{"formula": "PbO", "case": "isolated sheet, biaxial strain ε_∥ = +0.5%", "xc": "AM05", "remark": "without LO-TO splitting", "maximum zone-center phonon frequency (no LO-TO splitting) [cm^-1]": 463}
{"formula": "PbSb₂S₂Te₂", "sg": "#166", "xc": "rVV10", "remark": "without LO-TO splitting", "maximum zone-center phonon frequency (no LO-TO splitting) [cm^-1]": 225}